Q: What does r2SCAN+rVV10 give for GaN(10-10) with OH singly capping each uppermost Ga and H singly capping each uppermost N, at an adsorbed HF loading of 8.1 per nm² (0.99 nm² cell) (remark: a rebuilt layer, which a real surface needn't reach; from a provisional projection)?
A: The mean F-Ga ICOHP (added F bonded to 1 Ga) is -5.75 eV and the mean F-Ga bond order ICOBI (added F bonded to 1 Ga) is 0.50.